DFT results

## the fcc Rh(111) / 12.4 B atoms per nm² / fcc Rh(111) junction, listed from the bottom up, close-packed rows parallel, the two leads twinned
r2SCAN meta-GGA results
remark: an idealized interface
net Bader charge of the B normalized to interface area: 3.8 e/nm²

## Ru(0001)/B/Ru(0001) sandwich (hcp Ru, 7 B atoms per nm²), stacking from bottom to top, close-packed rows parallel
r2SCAN meta-GGA results
remark: an idealized interface
net Bader charge of the B normalized to interface area: -0.7 e/nm²